With r2SCAN meta-GGA, we obtain for the (001) face of rock salt CaSe (space group Fm-3m, cubic) (d_slab = 14.7 Å) an ionization potential of 5.0 eV.

Calculations on the (100) face of ordered Si0.5Ge0.5O2 (space group Cmmm, orthorhombic) (d_slab = 12.3 Å) with DFT (PBEsol) yield an ionization potential of 8.1 eV.

Calculations on BaTeO4 (space group I41/a) with MACE-MPA-0 (machine-learned potential) yield a C44 of 22.52 GPa, a maximum zone-centre vibrational frequency of the computational cell of 737.0 cm-1, a Poisson's ratio (Voigt–Reuss–Hill average) of 0.313, an aggregate compressional wave velocity V_P of 4.213 km s⁻¹, a polycrystalline shear wave velocity of 2.197 km s⁻¹ and a Debye temperature (elastic) of 279.4 K.

With PBEsol+D3(BJ), we obtain for a two-dimensional structure of Sn6TeSSe10 (remark: doubtful) an ionization potential of 5.9 eV.

Calculations on the (010) face of NiAuSn8 (space group C222, orthorhombic) (d_slab = 5.8 Å) with DFT-LDA yield a calculated energy band gap of 0.0 eV.

With r2SCAN meta-GGA, we obtain for the (001) face of rutile GeO2 (d_slab = 10.2 Å) a surface energy per unit area of 2.4 J/m².

With MACE-MPA-0 (machine-learned potential), we obtain for the (010) surface of WMo (space group Cmmm) (6.7 Å film) a surface energy per unit area of 3.1 J/m².

Calculations on ordered AlP0.75Sb0.25 (space group R3m, rhombohedral) with DFT (PBEsol) yield a density of states N(E) averaged over approximately E_F ± 0.4 eV of 0.059 states/eV per atom.

With DFT (PBEsol), we obtain for the (100) face of SnPb2S3 (space group Immm, orthorhombic) (d_slab = 8.3 Å) an ionization potential of 4.5 eV.

With r2SCAN meta-GGA, we obtain for C substituting for N (site 3 of 4) in ScIn3N4 (space group Pm) (25% C) (remark: doubtful: the cells may be in different spin or electronic states, so their differences needn't come from the stated change) a ⟨d⟩ from the doped site to its 4 NNs of 2.208 Å.

With HSE06@PBE, we obtain for the (111) face of cubic SrF2 (d_slab = 6.8 Å) an E_vac − E_CBM of 1.2 eV.

Calculations on a neutral Zr-on-Ti antisite defect (site 1 of 2) in ordered Zr0.25Ti0.75Si2 (space group Cm, monoclinic) (24-site supercell) with WC yield a density of states N(E) averaged over approximately E_F ± 0.4 eV of 0.266 states/eV per atom.